{"compound": "substitutional Co on the Al site at the Σ7(321)[-111] symmetric tilt grain boundary in CsCl-type NiAl", "system": "1.09 solute atoms per nm²", "method": "LDA + Landauer transport", "remark": "the same calculation in r2SCAN missed its lab check on pure metals' clean boundaries; what a magnetic solute adds depends strongly on the functional; may not be converged", "ΔγGB (specific resistance change from the clean GB) [fΩ m²]": 0.055, "area-specific resistance [fΩ m²]": 0.749, "mean electron reflection probability [%]": 44.0, "Landauer conductance per unit cross-sectional area [×10¹⁵ S/m²]": 0.5876}
{"compound": "monoclinic Al7BN8", "space_group": "Cm", "system": "tungsten-on-boron substitution, an ordered alloy", "method": "HSE06", "emission linewidth at 300 K for electron capture by the +2 charge state [eV]": 0.67}
{"compound": "elementary step cyclo[C(O)CCHCHCHCH]* → cyclo[CCCHCHCHCH]* + O* on the Ir(100) surface", "method": "harmonic transition-state theory on optB88-vdW//rev-vdW-DF2", "remark": "the same calculation in rev-vdW-DF2 missed its lab check on barriers", "lg(k_fwd/s⁻¹) at 200 °C": 1.9, "lg(k_fwd/s⁻¹) at 300 °C": 4.1, "lg(k_fwd/s⁻¹) at 400 °C": 5.6, "log10 of the reverse rate constant in s⁻¹ at 300 °C, per site at unit coverages": -1.3}
{"compound": "tetragonal niobium phosphide (NbP)", "space_group": "I41md", "system": "self-supporting film (orientation (112), thickness 1.09 nm), 10 atomic layers, unlike faces with the top one Nb-terminated, with 3.4 H atoms/nm² adsorbed in an ordered layer on the top face, 300 K, current along [1-10]", "method": "r²SCAN", "remark": "not checked against measurements; magnetic here, unlike the bulk, perhaps spuriously; functionals differ widely on its moments", "Sharvin conductance per unit width with EF shifted by -0.2 eV [G₀/nm]": 1.33, "Sharvin conductance per unit width with EF shifted by -0.1 eV [G₀/nm]": 1.96, "Sharvin conductance per unit width with EF shifted by +0.1 eV [G₀/nm]": 2.89, "Sharvin conductance per unit width with EF shifted by +0.2 eV [G₀/nm]": 3.32}
{"compound": "amorphous ternary oxide containing indium and zinc in a mole ratio of 1 to 1", "system": "O atom (bonded to 2 In and 2 Zn; to 2 In and 1 Zn without the defect; 2.70 Å from the defect) at an O vacancy with one H 2.2 Å away (charge -1; as H on metal; the missing O was bonded to 2 In and 1 Zn; the metals nearest to the vacant site are Zn at 1.7 Å, In at 1.7 Å, In at 1.9 Å, Zn at 3.1 Å and Zn at 3.5 Å)", "method": "HSE06 on r2SCAN geometries", "remark": "such values missed their lab check; a learned potential made the glass; it may ionize in a larger cell; metals trap two of the electrons, and in HSE06 such forms are almost never as stable as charge +1", "¹⁷O C_Q [MHz]": -3.25}
{"compound": "Al(C2H5)3 adsorbed on the CH3O-precovered Al-terminated Al3Ta(110) surface (8.6 CH3O/nm²)", "system": "1.4 nm² cell", "method": "rev-vdW-DF2", "remark": "this method missed its lab check on clean surfaces; an adsorbed state may be short-lived; it may split as it lands; the layer has a lower arrangement that the search missed; it binds differently on the clean surface", "E_ads − E_ads(clean surface), positive if weaker [eV]": 0.80}
{"compound": "La on Hf's site in amorphous Hf41Si11N48", "system": "mean over sites", "method": "r²SCAN", "remark": "not checked against measurements; a learned potential made the glass; sites were chosen for an easy hop of the host's atom", "attractive interaction energy with a neighbouring Hf vacancy (negative if repulsive) [eV]": 0.57}
{"compound": "bare (111)-oriented copper surface", "system": "C atom (bonded to O and Co, and to Cu of the surface; one of 4 alike) of intact adsorbed dicobalt hexacarbonyl tert-butylacetylene, coverage 0.67 per nm²", "method": "PBEsol ΔSCF on r2SCAN+rVV10 geometries", "remark": "not checked against measurements; partly dissociated, with a bond stretched by over 18%", "core-level C 1s binding-energy shift (relative to C bonded to O and Co in gaseous CCTBA, a mean over 6 such atoms, after adding the adsorbate-free surface's work function) [eV]": -2.31}
{"compound": "α-cristobalite SiO2(101) with a single-silanol density of 4.9 nm⁻²", "system": "band of the bend of OH bonded to Al and Si (one mode per cell) at the reacting site before the step Al-O-H* + HfCl4 → Al-O-HfCl3* + HCl (earlier: AlMe3 monomer binds at O-H and loses Me as CH4, then H2O replaces the grafted group's Me with OH, releasing CH4 (twice)), 1.6 nm² cell", "method": "PBEsol", "remark": "not checked against measurements", "integrated IR absorption intensity per cell, polarised along the surface normal [km/mol]": 120}
{"compound": "gas-phase fragmentation of BH2(NiPr2) into separated NiPr2⁺ (isomerized) and BH2⁻ ions by inelastic electron scattering", "method": "ωB97M-V//ωB97X-D3(BJ)", "remark": "not checked against measurements; a ground state's spin is unsure", "thermodynamic energy threshold E_thr at 0 K [eV]": 9.95}
{"compound": "the gas-phase protolysis SiHI2CH3 + HI → SiHI3 + CH4", "method": "transition-state theory with Eckart tunneling on PW6B95-D3(BJ)//ωB97X-D3(BJ)", "remark": "the same calculation in ωB97M-V missed its lab check on rates", "log10 k_HPL at 100 °C (k in cm³/molecule/s)": -38.8, "log10 k_HPL at 200 °C (k in cm³/molecule/s)": -33.5, "log10 k_HPL at 300 °C (k in cm³/molecule/s)": -30.0, "log10 k_HPL at 400 °C (k in cm³/molecule/s)": -27.5}
{"compound": "amorphous ternary oxide containing indium and gallium in a mole ratio of 1 to 5", "system": "Ga atom (bonded to 4 O at 1.79 to 1.93 Å), defect-free, quenched sample 4", "method": "r²SCAN", "remark": "such values missed their lab check; a learned potential made the glass; the sign means little, as η is near 1", "nuclear quadrupole coupling constant C_Q of ⁷¹Ga [MHz]": 20.1, "asymmetry parameter of the nuclear quadrupole interaction": 0.96}